{"compound": "In6P3AsSb2", "space_group": "P3m1", "system": "neutral Sb vacancy (site 2 of 2), 36-atom cell", "method": "hybrid DFT (HSE06)", "remark": "doubtful: the moment doesn't fit the electron count, so bands are partly filled on this k-mesh", "computed occupied-unoccupied gap [eV]": 0.000, "net spin magnetisation per cell [μB]": 0.500, "maximum atom-resolved spin moment [μB]": 0.060}
{"compound": "orthorhombic YCu4Al8", "space_group": "No. 71", "method": "DFT (PBE)", "average DOS within approximately ±0.4 eV of the Fermi level [states/eV per atom]": 0.270}
{"compound": "rutile ZnF2", "space_group": "No. 136", "system": "(110)-oriented surface, 6.7 Å thick film", "method": "MACE-MPA-0 (machine-learned potential)", "specific surface energy [J m-2]": 0.3}
{"compound": "B2 W0.5Mo0.5", "space_group": "No. 221", "method": "PET-MAD-S 1.6 (machine-learned potential)", "atomic volume [Å3/atom]": 16}
{"compound": "monoclinic ordered Ge1.5Si1.5N4", "space_group": "No. 5", "method": "DFT (LDA)", "formation energy from the elements [eV per atom]": -0.9}
{"compound": "orthorhombic TaNbO5", "space_group": "No. 31", "method": "r2SCAN+D3(BJ)", "computed band gap Eg [eV]": 2.6}
{"compound": "trigonal GeSc4Te7", "space_group": "No. 164", "system": "neutral tellurium-site vacancy (VTe) (site 3 of 4), cell size N_atoms = 36", "method": "DFT (PBE)", "mean radial displacement of the defect's first coordination shell (positive outward) [angstrom]": 0.250, "maximum host-atom displacement Δr_max [angstrom]": 0.252}
{"compound": "rhombohedral InGaZnO4", "space_group": "No. 160", "system": "(11-20)-oriented surface, 5.0 Å thick film", "method": "MACE-MPA-0+D3(BJ) (machine-learned potential)", "specific surface energy [J m-2]": 1.4}